* La6Mg23Bi [Fm-3m]: DFT (r2SCAN) V/N 26.6 Å3/atom
* As1 Mg1 P1 Sn1 [I2$_{1}$2$_{1}$2$_{1}$]: a learned potential, harmonic, on a structure that the potential relaxed and DFT didn't MLIP-predicted lowest ω$_{opt}$(Γ) (< 0 if imaginary) 77 cm⁻¹, highest Γ-point phonon frequency without LO-TO splitting (machine-learning potential) 351 cm⁻¹, minimum phonon frequency over cell-doubling q-points with a machine-learned interatomic potential (negative values denote imaginary frequencies) 51 cm⁻¹, most negative phonon frequency (MLIP, 0 if no imaginary modes) 0 cm⁻¹, phonon ω$_{max}$ (MLIP) 382 cm⁻¹, average phonon frequency from a machine-learning interatomic potential 208 cm⁻¹
* Cu1 P1 S1 [P3$_{1}$], carriers: electrons: HSE06 with spin-orbit coupling where it matters, over all directions conduction-band effective mass 0.55 m_e
* KWMo2Te3 [P21/m]: DFT (r2SCAN) shear modulus 19 GPa, tensile modulus 47 GPa
* titanium oxide TiO$_{2}$ [C2/m], (001) slab: DFT (r2SCAN) surface formation energy 0.47 J/m² [lab value: TiO2 (rutile, P42/mnm): mean surface energy 2.2 J/m² (anhydrous surface)]
* Be2 C3 Si2 [I-4m2]: hybrid DFT (HSE06) calculated E$_{g}$ 1.50 eV
* Sn3Ge2Te5 [R3m]: r²SCAN+rVV10 calculated density 6.27 g/cm³, E$_{coh}$ per atom 3.25 eV/atom
* Ga1 Se1 Si1 [R-3m]: r²SCAN+D4 shear modulus 25 GPa, tensile modulus 61 GPa
* As1 Cd1 P1 [I2$_{1}$2$_{1}$2$_{1}$]: DFT (r2SCAN) V/N 23.9 Å3/atom
* bismuth indium telluride BiInTe [Pnma], (001) slab: r²SCAN+rVV10 ionization energy 5.06 eV
* Al2 Be1 Ge1 N4 [I-42m]: DFT (r2SCAN) calculated density 4.04 g/cm³, formation energy ΔE$_{cp}$ relative to the most competing phases 38 meV per atom, E$_{coh}$ per atom 5.41 eV/atom
* Al2 B1 Ga1 O6 [Pna2$_{1}$]: DFT (r2SCAN) enthalpy of formation -2.81 eV/atom
* ScNbO4 [P21], wavelength: 193: hybrid DFT (HSE06) HSE06 refractive index at 193 nm 2.42, double refraction at 193 nm calculated from HSE06 hybrid-functional bands 0.199
* thallium indium oxide TlInO$_{2}$ [Ima2]: DFT (r2SCAN) shear modulus 19 GPa, tensile modulus 51 GPa
* magnesium cadmium selenide Mg$_{3}$Cd$_{5}$Se$_{16}$ [P1]: r²SCAN+rVV10 shear modulus 27 GPa, tensile modulus 70 GPa
* CsMgF3 [Pm-3m]: hybrid DFT (HSE06) enthalpy of formation -3.28 eV/atom